Calculated properties

DFT (r2SCAN) predicts that trirutile WCr2O6 (without spin polarization) (remark: doubtful: it includes the strain energy of another functional's geometry) has a total energy with respect to the ferromagnetically initialized calculation of 1787 meV per Cr atom.